Simulation summary

According to rev-vdW-DF2, the band of the bend of OH bonded to Si (mixed with the Si-O stretch of OH bonded to Si; motion of the slab's own bonds; the 3rd highest in wavenumber of 3 such; one mode per cell) at the reacting site after the step Ta-O-H* + HfCl4 → Ta-O-HfCl3* + HCl (earlier: TaCl5 binds at O-H and loses Cl as HCl, then H2O replaces the grafted group's Cl with OH, releasing HCl (four times)) on α-cristobalite SiO2(101) with 4.9 single silanols per nm² (1.6 nm² cell) (remark: such values missed their lab check in r2SCAN+rVV10; the product may have lower forms) has a harmonic wavenumber of 852 cm-1.
At the r²SCAN+rVV10 level, the band of the bend of CH bonded to two C and Ru (the 6th highest in wavenumber of 7 such; 2 modes per cell) at the reacting site after the step Ru(chd)(CO)3 → Ru(chd)(CO)2* + CO (chd = 1,3-cyclohexadiene) on β-phase Si₃N₄ (0001) surface with areal densities of 6.0 NH₂/nm² and 6.0 NH/nm² (1.5 nm² cell) (remark: such values missed their lab check in r2SCAN+rVV10; the product may have lower forms) shows a harmonic wavenumber (intensity-weighted mean) of 928 cm-1 and a harmonic wavenumber with D in place of H of 714 cm-1.